First-principles data

With DFT-r2SCAN, we obtain for a neutral Bi vacancy in SrBi6V4O20 (P-1) (site 2i at 0.2 0.71 0.67, Bi-rich) a unrelaxed formation energy of 9.22 eV and a change of net moment of 1 μB.

With r2SCAN+rVV10, we obtain for neutral Va_Se in 3R-molybdenum(IV) selenide (3a site (0, 0, 0.25), Se-rich conditions) a unrelaxed formation energy of 3.25 eV and a change of net moment of 0.0 μB.

Calculations on neutral Va_Y in tetragonal yttrium dicarbide (Y-rich) with DFT-r2SCAN yield a unrelaxed formation energy of 5.11 eV.

Calculations on neutral Va_O in layered perovskite calcium pyroniobate (P2₁) (2a site (0.37, 0.73, 0.11), O-rich conditions) with DFT-r2SCAN yield a unrelaxed formation energy of 6.60 eV and a change of net moment of 0.0 μB.